DFT results

r2SCAN+U predicts that monoclinic Li2TlCrF6 in C2/c, monoclinic has a TCW of 0.94 K.
r²SCAN gives KGdMnSe3 in Cmcm a TCW of -153 K.
r2SCAN+rVV10 predicts that triclinic Cs4MnAs2S8 in P-1, triclinic has a TCW of -27 K.
r²SCAN gives monoclinic Ti4TaFe in C2/m, monoclinic a TCW of 40 K.